crystal	symmetry	method	ΔH_f [eV atom⁻¹]
Y2MoN4	Pnma	r²SCAN	-1.4